DFT results

Calculations on an O atom (bonded to 1 In, 1 Ga and 1 Zn; 3.03 Å from the defect) at an O vacancy holding two H (charge +2; as one H on metal and a hydroxyl; the missing O was bonded to 2 Ga and 1 Zn; nearest metals Ga at 1.9 Å, Ga at 1.9 Å, Zn at 2.6 Å, In at 3.6 Å and Ga at 3.8 Å) in reduced-density amorphous InGaZnO4 (ρ = 5.24 g cm⁻³) with LAK on r²SCAN geometries (remark: such values missed their lab check; a learned potential made the glass) yield a NQCC C_Q for ¹⁷O of 4.94 MHz.